Simulation summary

| Crystal | Symmetry | Case | Functional | Remark | Result |
|---|---|---|---|---|---|
| FrRhF6 | R-3 | Cl substituting for F, 1 in 18 | SCAN+rVV10 | doubtful: it includes the strain energy of another functional's geometry | energy of substitution 1.5 eV |
| KCrSeTe | No. 160 | neutral K vacancy defect (Vac(K)), supercell of 28 atoms | r²SCAN | doubtful: the moment doesn't fit the electron count, so bands are partly filled on this k-mesh | total spin moment m_s of the cell 20.44 μ_B; largest atomic spin magnetic moment 3.233 μ_B |
| Cs2PdTeO6(11-20) surface | No. 164 | 6.4-Å-thick slab | vdW-DF2 | - | IP 5.9 eV |
| Sc3Co2Zn | No. 123 | - | MACE-MPA-0 (machine-learned potential) | - | shear modulus (VRH average) 47.00 GPa; Young's modulus (Voigt–Reuss–Hill average) 120.4 GPa; C11 171.7 GPa; C12 50.61 GPa; C13 63.75 GPa; C33 128.9 GPa |
| Al4PAs3 | No. 121 | neutral Al on the P site (Al(P)), vs. pure elements, 64 atoms/cell | r²SCAN | - | formation energy E_f 4.6 eV |
| Sr3SiO5 | P4/ncc | Ag substituting for Sr (6-fold site), 1 in 12 | GGA-PBEsol | - | energy of substitution 6.4 eV |
| ZrOTe | No. 129 | - | LMBJ | - | theoretical largest energy gap near the Fermi level 1.018 eV; theoretical energy gap between occupied and unoccupied states 1.018 eV |
| BaCu2In(11-20) surface | No. 166 | 6.7-Å-thick slab | HSE | doubtful: it includes the strain energy of another functional's geometry | surface energy γ 0.8 J m-2 |
| PtPd2In | P4/mmm | Au substituting for Pd, 25% Au | TM | - | D(E) averaged from about 0.4 eV below to about 0.4 eV above E_F 0.559 states/eV per atom |
| Hf3Ti2Sb3 | P63/mcm | neutral Sb-on-Ti antisite, 32-atom cell, from the pure elements | MACE-MPA-0 (machine-learned potential) | - | formation energy E_f 2.8 eV |
| TiRhPdCu | Pmmm | neutral Ti-on-Cu antisite, 32-atom cell | GGA-PBEsol | - | D(E) averaged from about 0.4 eV below to about 0.4 eV above E_F 0.565 states/eV per atom |
| ScCoZn | No. 157 | - | DFT-LDA | - | D(E) averaged from about 0.4 eV below to about 0.4 eV above E_F 0.763 states/eV per atom |
| ZrRuCo4 | No. 216 | - | r²SCAN | - | D(E) averaged from about 0.4 eV below to about 0.4 eV above E_F 0.992 states/eV per atom; spin polarisation near the Fermi level -54.89 %; largest atomic spin magnetic moment 1.795 μ_B |
| Ba3GeO | No. 221 | - | AM05 | - | bulk modulus 41 GPa |
| ScHf2Zr4(11-20) surface | No. 166 | 6.4-Å-thick slab | GGA-PBEsol | doubtful: this method may have relaxed the cell to another structure than the given one | D(E) averaged from about 0.2 eV below to about 0.2 eV above E_F 1.425 states/eV per atom |
| Ca2AlGeAs(010) surface | No. 11 | 8.5-Å-thick slab | HSE | - | CBM depth below vacuum 3.0 eV |
| Ag2CuInS4 | No. 82 | neutral Li interstitial defect (Li(i)), vs. pure elements, 32 atoms/cell | GGA-PBEsol | - | formation energy E_f -2.0 eV |
| Nb3TiC2Ge2 | No. 156 | neutral Ti self-interstitial (Ti(i)), supercell of 32 atoms | r²SCAN | - | maximum displacement of a host atom from its unrelaxed position 1.883 Å |
| Ag4CdGe2S7 | No. 9 | Ga substituting for Ge (Ga(Ge)) (site 1 of 2), 1-in-4 replacement | r²SCAN | - | length of lattice vector a 17.60 Å; unit-cell parameter b 6.816 Å; lattice parameter c 10.60 Å; mean distance between the dopant and its 4 nearest neighbours 2.283 Å; relative variation of the volume per atom -0.041 % |
| ScRh6P4 | No. 174 | Ag substituting for Rh (Ag(Rh)) (11-fold site), 1-in-18 replacement | optPBE-vdW | - | D(E) averaged from about 0.4 eV below to about 0.4 eV above E_F 0.449 states/eV per atom |
| Sc4As2PSe | No. 123 | - | GGA-PBEsol | - | D(E) averaged from about 0.4 eV below to about 0.4 eV above E_F 0.248 states/eV per atom; shear modulus (VRH average) 62.62 GPa; Young's modulus (Voigt–Reuss–Hill average) 154.6 GPa; highest Γ-point phonon frequency of the simulation cell 292.0 cm⁻¹; ΔH_mix relative to Sc4As3Se (Pm-3m) and Sc4P3Se (Pm-3m) 5.890 meV/atom; Hill-averaged Poisson ratio 0.234 |
| Ba3SiCl2(100) surface | No. 71 | 7.0-Å-thick slab | r²SCAN | - | vacuum work function 1.9 eV |
| Nb4VSn2(10-11) surface | No. 166 | 8.0-Å-thick slab | HSE | - | D(E) averaged from about 0.2 eV below to about 0.2 eV above E_F 0.402 states/eV per atom; spin polarisation near the Fermi level -16.08 %; largest atomic spin magnetic moment 2.370 μ_B |
| RhAuIn4 | No. 123 | - | SevenNet-0 (machine-learned potential) | - | lowest zone-center optical phonon frequency (negative if imaginary) 56.79 cm⁻¹ |